Computed values

PBEsol run on amorphous phase of Ru30W45N25, generated by melt quenching (remark: a learned potential made the glass) finished: minimum N–N interatomic distance = 2.44 Å, d_min(N–Ru) = 1.89 Å, d_min(N–W) = 1.88 Å, minimum Ru–Ru interatomic distance = 2.46 Å, d_min(Ru–W) = 2.42 Å, minimum W–W interatomic distance = 2.53 Å